Crystal & Symmetry & Method & Result \\
\hline
TcPbF$_6$ & C2/m & DFT-r2SCAN & mean electron effective mass 45.00 electron masses \\
MnBiS$_2$Br & C2/m & r2SCAN shifted to the HSE06 gap & refractive index at long wavelengths 2.75; electronic permittivity 7.58; refractive index at 589 nm 3.01; birefringence at long wavelengths 0.237; birefringence at 589 nm 0.335; onset of direct absorption at 1 per μm 2.82 eV \\